* Cd2SSe [Cm], Cm order with 44% unlike pairs: DFT (PBE) volume 27.9 Å³ per atom
* TiS2, sheet: DFT (PBE) (remark: doubtful: the gap is so narrow that the bands may be crossed or inverted) calculated smallest direct gap 0.415 eV
* La3MnAl2O9 [P4/mmm]: DFT (PBEsol) (remark: doubtful) density of states within about 0.4 eV of the Fermi level 0.089 states/eV per atom, spin polarisation near the Fermi level 5.09 %
* Na2PdC2 [P-3m1], -1% biaxial strain in the (0001) plane: DFT (PBEsol) (remark: doubtful) hole mass (harmonic mean over directions) 0.751 m_e
* ordered Sr0.5Ca0.5Zr0.5Ti0.5O3 [P4/n], +2.4% uniaxial strain along [110]: PET-OMat-S (machine-learned potential) volume 13.0 Å³ per atom
* ordered Ba0.5Sr0.5ZrO3 [Pmm2], +3% uniaxial strain along [001]: DFT (PBEsol) lattice constant a 4.121 Å, lattice constant b 8.238 Å, lattice constant c 4.298 Å, density 5.729 g/cm³, mean distance to the nearest neighbour 2.184 Å, shortest distance from O to its first shell of neighbours 2.024 Å
* ordered In0.25Al0.75N [Pm]: DFT (PBE) (remark: without LO-TO splitting) highest zone-center phonon 754 cm⁻¹
* Mo2NiAl [Fm-3m], at 6 GPa: DFT (PBE) calculated band gap 0.00 eV
* ordered Au2Ge1.5Si1.5 [P-6m2]: SevenNet-l3i5 (machine-learned potential) lowest optical phonon at the zone centre (negative if imaginary) -98.77 cm⁻¹
* HfTi2VN4 [P2/m]: DFT (PBE) formation energy -1.48 eV per atom
* Y3AlO6 [Cm], +1.2% biaxial strain in the (001) plane: DFT (PBEsol) energy relative to the unstrained cell 1.847 meV/atom, mean in-plane stress, positive in tension 1.790 GPa
* Mn3Co3Pt2 [P4mm], +1.2% uniaxial strain along [110]: r2SCAN meta-GGA (remark: not the ground state) density of states within about 0.2 eV of the Fermi level 0.548 states/eV per atom, spin polarisation near the Fermi level -40.20 %, largest spin moment on one atom 3.852 μB